DFT results

When the (110) surface of Ca5Ag (P4/mmm) (10.7 Å film) is calculated with DFT-r2SCAN, the work function is 2.8 eV.

We ran DFT-r2SCAN on La2Ti2O7 (#12) and found that its formation energy is -3.6 eV per atom.

We ran optB86b-vdW on a silver dopant on a copper site in Sc4PtCu2Al (#166) (1 in 8) and found that its density of states within about 0.4 eV of the Fermi level is 0.698 states/eV per atom.

We ran DFT-PBEsol on RhPdO2 delafossite and found that its volume is 12 Å³ per atom.

When a bismuth dopant on a tellurium site in Cs2TeOF4 (#63) (1 in 4) is calculated with DD-r2SCANH, the theoretical gap between filled and empty levels is 6.613 eV, the net spin moment of the cell is 1 μB and the largest spin moment on one atom is 0.914 μB.

We ran DFT-PBEsol on Ni5Al2In (Cmmm) and found that its volume is 12 Å³ per atom.

When a platinum dopant on a copper site (site 1 of 2) in BeCu2SnSe4 (#82) (1 in 8) is calculated with DFT-r2SCAN, the theoretical gap between filled and empty levels is 0.000 eV.

We ran DFT-HSE06 on a zinc dopant on an iron site in FeIn2Se4 (#121) (1 in 5) and found that its net spin moment of the cell is 16 μB and its largest spin moment on one atom is 3.555 μB.